hexagonal gallium(III) nitride, pair made of fluorine incorporated on the nitrogen sublattice and a missing gallium atom, charge state +1, Cs symmetry | r2SCAN (remark: the ground state's spin is unsure) | mean distance from F to 3 Ga neighbours (for the defect's F): 2.083 Å | net spin moment: 2 μB